Calculated properties

Compound  Symmetry  System  Theory  Remark  Formation energy of the highest transition state for Pd migration, referenced to bulk Pd [eV]
hexagonal zirconium boride ZrB$_2$  P6/mmm, no. 191  migration of the Pd interstitial  r²SCAN  not checked against measurements; may not be converged with the cell's size  10.91